DFT results

HfCuGa2 (Cmcm) by r2SCAN -> DOS near EF (about ±0.2 eV) 0.429 states/eV per atom
ordered Hf₀.₂₅Zr₀.₇₅Co (Pmmm) by PBEsol -> DOS near EF (about ±0.2 eV) 1.109 states/eV per atom, spin polarization near the Fermi level -12.59 %, largest atomic spin magnetic moment 0.554 Bohr magnetons, spin-orbit-induced magnetic anisotropy energy (positive for an easy axis) 0.002 meV per atom, E_MCA/V (easy axis positive) 0.022 MJ/m³, atomic orbital magnetic moment (most magnetic element) 0.024 Bohr magnetons
BaInSn4 (Immm) by LDA -> DOS near EF (about ±0.2 eV) 0.390 states/eV per atom
calcium copper oxide (Ca₃Cu₂O₅) (Immm), (010) biaxial strain, ε = -0.5% by PBEsol -> DOS near EF (about ±0.2 eV) 0.226 states/eV per atom, total energy per atom referenced to zero strain 0.583 meV per atom, average in-plane stress (tensile positive) -1.185 GPa
ordered LuTe₀.₅S₀.₅ (R-3m) by PBEsol+SOC -> DOS near EF (about ±0.2 eV) 0.351 states/eV per atom
intermetallic Ag₄In₃ (I4/mmm) by LDA (remark: doubtful) -> DOS near EF (about ±0.2 eV) 0.269 states/eV per atom
TiTa3C4 (C2/m) by r2SCAN -> DOS near EF (about ±0.2 eV) 0.296 states/eV per atom
titanium telluride (Ti₂Te) (Cmcm) by PBEsol -> DOS near EF (about ±0.2 eV) 0.867 states/eV per atom
intermetallic MgCo₄Ga₃ (R-3m) by optB88-vdW -> DOS near EF (about ±0.2 eV) 0.331 states/eV per atom
tungsten zirconium sulfide (WZrS₄) (Cmm2) by optB88-vdW -> DOS near EF (about ±0.2 eV) 0.648 states/eV per atom
intermetallic Ti₂WHf₃ (P4/mmm) by vdW-DF-cx -> DOS near EF (about ±0.2 eV) 1.879 states/eV per atom
intermetallic SrLa₂Zn₃Ag₃ (P-62m) by PBEsol -> DOS near EF (about ±0.2 eV) 0.745 states/eV per atom